When the SrSnF$_{6}$(0 0 1) surface in Fm$\bar{3}$m, cubic (thickness t = 13.1 Å) is calculated with r²SCAN, the surface energy is 0.31 J/m2.